DFT results

[PBEsol+DMFT] In3S4 [Fd-3m], Ni substituting for In (4-fold site), 16.7% Ni: largest lasting moment of a d shell in the paramagnet = 0.912 μB, largest instantaneous moment of a d shell = 1.056 μB
[PBEsol+DMFT] Zr6CuGe2 [P-62m]: largest lasting moment of a d shell in the paramagnet = 0.011 μB, largest instantaneous moment of a d shell = 0.526 μB, mass enhancement of the quasiparticles = 1.001
[PBEsol+DMFT] Ca6NiAs2 [P-62m], (10-10) surface, 6.8 Å film: largest lasting moment of a d shell in the paramagnet = 0.048 μB, largest instantaneous moment of a d shell = 0.851 μB, mass enhancement of the quasiparticles = 1.033
[PBEsol+DMFT] intermetallic TiCuAl [Amm2]: largest lasting moment of a d shell in the paramagnet = 0.653 μB, largest instantaneous moment of a d shell = 1.748 μB
[PBEsol+DMFT] 4H-SiC, Ti(Si) defect (site 1 of 2), 25% Ti substitution: largest lasting moment of a d shell in the paramagnet = 0.033 μB, largest instantaneous moment of a d shell = 1.463 μB
[PBEsol+DMFT] FeNi5As [P4/mmm]: largest lasting moment of a d shell in the paramagnet = 2.695 μB, largest instantaneous moment of a d shell = 2.865 μB
[PBEsol+DMFT] intermetallic MnPt2Ag [P4/mmm]: largest lasting moment of a d shell in the paramagnet = 3.923 μB, largest instantaneous moment of a d shell = 4.034 μB
[PBEsol+DMFT] intermetallic CoCu4 [R-3m]: largest lasting moment of a d shell in the paramagnet = 0.981 μB, largest instantaneous moment of a d shell = 1.643 μB, mass enhancement of the quasiparticles = 2.555
[PBEsol+DMFT] Mn3B2O6 [Pnnm], Se(O) defect (site 1 of 2), site fraction 1/24 (remark: not the ground state): largest lasting moment of a d shell in the paramagnet = 4.887 μB, largest instantaneous moment of a d shell = 4.898 μB
[PBEsol+DMFT] iron carbide Fe3C [R-3c]: largest lasting moment of a d shell in the paramagnet = 1.062 μB, largest instantaneous moment of a d shell = 2.037 μB
[PBEsol+DMFT] hafnium tantalum titanium selenide HfTaTi2Se8 [C2/m], 2D sheet, 1-layer slab: largest lasting moment of a d shell in the paramagnet = 0.127 μB, largest instantaneous moment of a d shell = 1.485 μB, mass enhancement of the quasiparticles = 1.097
[PBEsol+DMFT] palladium gold oxide PdAuO2 [P6_3/mmc], Au(Pd)^{×} defect, 32-atom supercell: largest lasting moment of a d shell in the paramagnet = 1.057 μB, largest instantaneous moment of a d shell = 1.415 μB
[PBEsol+DMFT] intermetallic HfRhNi2 [P4/mmm], Ir(Rh) defect, site fraction 1/8: largest lasting moment of a d shell in the paramagnet = 0.160 μB, largest instantaneous moment of a d shell = 1.185 μB
[PBEsol+DMFT] zirconium cobalt nickel antimonide Zr2CoNiSb2 [Fdd2], Pt(Co) defect, site fraction 1/4: largest lasting moment of a d shell in the paramagnet = 0.109 μB, largest instantaneous moment of a d shell = 1.363 μB
[PBEsol+DMFT] potassium nickel bromide K2NiBr5 [I4mm]: largest lasting moment of a d shell in the paramagnet = 1.082 μB, largest instantaneous moment of a d shell = 1.436 μB
[PBEsol+DMFT] lithium iron tin oxide LiFeSn2O6 [C2/c], Ru(Fe) defect, site fraction 1/4 (remark: not the ground state): largest lasting moment of a d shell in the paramagnet = 4.751 μB, largest instantaneous moment of a d shell = 4.775 μB